Relaxed structures from a DFT study of these cases:
- the reaction Sn* + 4 F* → Sn vacancy + SnF4(g) at a top Sn atom (originally bonded to 6 F) on SnF4(001)
- the reaction Sn* + 4 F* + 2 CO(g) → Sn vacancy + SnF4(CO)2(g) at a top Sn atom (originally bonded to 6 F) on SnF4(001)
- the etch reaction SnF4(s) + 2 CO(g) → SnF4(CO)2(g) of bulk SnF4 (I4/mmm)
- a top Sn atom (originally bonded to 6 F) carrying 1 CO on SnF4(001)

They can include metastable forms and reference structures, such as a clean host or a free molecule. Learned potentials proposed many of the starting structures, and made any amorphous part.

A molecule (2 C, 4 F, 2 O and 1 Sn atoms), relaxed in r2SCAN+rVV10:
9
pbc="F F F"
Sn -0.649 0.098 -0.395
F 0.587 -1.041 -1.296
F -2.24 -0.938 -0.316
F -0.649 1.051 1.256
F -1.057 1.431 -1.686
C 1.538 1.477 -0.465
O 2.426 2.148 -0.584
C -0.048 -1.7 1.371
O 0.092 -2.525 2.115
